CdSr₃S₄ (#221) by r2SCAN+D4+SOC → formation energy per atom -2.03 eV atom⁻¹
ordered Mo₀.₅W₀.₅O₂Cl₂ (#6) by rVV10 → average volume per atom 24.1 Å³ per atom
PtBaK₂O₄ (#119) by DFT (r2SCAN) → lattice constant a 6.289 Å, unit-cell edge length c 7.010 Å, density 5.686 g/cm³, average nearest-neighbor distance ⟨dNN⟩ 2.229 Å
V₂CGa (#166) by DFT (PBEsol) → room-temperature resistivity 20.0 micro-ohm cm
CaPd3Ge (P4mm) by hybrid DFT (HSE06) (remark: without LO-TO splitting) → highest Γ-point phonon frequency 272 cm^-1
Ba4BiAs3O10 (P1) by DFT (PBEsol) (remark: without LO-TO splitting) → highest Γ-point phonon frequency 705 cm^-1
Zn₂RbBO₃Cl₂ (#155) by r2SCAN+D4 → average volume per atom 21.5 Å³ per atom
Ag3Ge (Pm-3m) by hybrid DFT (HSE06) → mean density of states in a window of roughly ±0.2 eV centred on EF 0.276 states/eV per atom, mean magnitude of the group velocity on the Fermi surface 12.52 10⁵ m/s
Mg4Te7O (R3) by DFT (PBEsol) → average volume per atom 26.1 Å³ per atom
PbSe (R3m) by DFT (PBEsol) (remark: without LO-TO splitting) → highest Γ-point phonon frequency 159 cm^-1
B3 BeSe, biaxially strained by +1.5% in the (001) plane by HSE06+BSE → index of refraction at 589 nm (excitons included) 2.644
Sn₂Pb₃S₃Se₂ (#160), under 0.5 GPa pressure by DFT (PBEsol) → average volume per atom 25.7 Å³ per atom
GeSb2Te4 (R3m), +1% uniaxial strain along [11-20] by rVV10 → strain energy per atom 0.512 meV atom⁻¹, σ_uniaxial (tensile > 0) 0.485 GPa
ZrPd3Au2 (Cmmm), -1% biaxial strain in the (001) plane by MACE-MPA-0 (machine-learned potential) → average volume per atom 16.8 Å³ per atom
NbAlSr₂O₆ (#87), +2.4% [110] uniaxial strain, lateral dimensions fixed by DSH+SOC → computed minimum direct band gap 5.676 eV
Al₂GaN₃ (#139), biaxially strained by -1.6% in the (001) plane by DFT (r2SCAN) → lowest zone-center optical phonon frequency (negative if imaginary) 216.2 cm^-1, average κL at room temperature 34.00 W m-1 K-1, κ_lat ⊥ c at room temperature 39.33 W m-1 K-1, lattice thermal conductivity (κxx + κyy + κzz)/3 at room temperature with one isotope per element 34.40 W m-1 K-1
Ba2EuCaMg2 (I4/mmm) by DFT (PBEsol) (remark: not the ground state) → density 3.610 g/cm³, average nearest-neighbor distance ⟨dNN⟩ 3.621 Å, lattice constant a 5.951 Å, unit-cell edge length c 26.78 Å, mean nearest-neighbour (NN) distance of barium for a coordination number of 8 3.727 Å, mean nearest-neighbour (NN) distance of europium for a coordination number of 8 3.719 Å
CaTe (#194), +0.5% axial strain in the [11̄00] direction by hybrid DFT (HSE06) → computed minimum direct band gap 2.897 eV
NaTl-type AlLi, ε_biax = +2.25% in the (110) plane, all other strains zero by DFT (r2SCAN) → computed VBM–CBM gap 0.00 eV; vs observed: unstrained AlLi (NaTl type, Fd-3m): band gap 0 eV (metallic, no gap)
AgBSe₂ (#12) by hybrid DFT (HSE06) → average volume per atom 20.7 Å³ per atom
GaIrCu₂ (#123) by HSE03 (remark: without LO-TO splitting) → highest Γ-point phonon frequency 229 cm^-1
ordered AlAs₀.₆₂₅Sb₀.₃₇₅ (#160) by DFT (r2SCAN) → computed VBM–CBM gap 0.94 eV
Cd₃STe₂ (#44), biaxially strained by -1% in the (001) plane by Stillinger-Weber (force field) → lowest zone-center optical phonon frequency (negative if imaginary) 68.27 cm^-1
AlTi₂HfB (#123) by hybrid DFT (HSE06) → mean density of states in a window of roughly ±0.2 eV centred on EF 0.421 states/eV per atom, Hill-averaged shear modulus GH 111.3 GPa, VRH Young's modulus 264.1 GPa, second-order elastic constant C11 329.8 GPa, second-order elastic constant C12 51.12 GPa, second-order elastic constant C13 36.77 GPa
MgPb4Se2Te3 (R3m) by OFR2 → average volume per atom 39.1 Å³ per atom
BiLuO₄ (#15) by revPBE0+SOC (remark: doubtful) → computed VBM–CBM gap 3.27 eV
Ti2NbN3 (I4/mmm) by SOGGA → mean density of states in a window of roughly ±0.2 eV centred on EF 0.414 states/eV per atom
Pd₂NiTi (#123), under 9 GPa pressure by DFT (LDA) → average volume per atom 12.6 Å³ per atom
2H-VSe₂ (#194) by PBEsol+DMFT → largest paramagnetic-state d-shell local moment at long times 0.588 μB, max. instantaneous d moment 1.871 μB, quasiparticle mass enhancement factor m*/mb 1.621
TlKO₂ (#194), in the KInO₂ lattice by B1WC → computed VBM–CBM gap 2.41 eV
MnZn3O4 (P-43m) by rigid-ion Morse (force field) → average volume per atom 12.2 Å³ per atom
Cu₂SiS₃ (#36), biaxially strained by -1% in the (001) plane by TASK → computed VBM–CBM gap 1.92 eV; vs observed: unstrained Cu2SiS3 (phase not stated): band gap 2.56 eV